At the r2SCAN+rVV10 level, PdH2S4O14 in P21/c shows a net magnetization per magnetic atom after relaxation of the spin directions of 2.00 μ_B.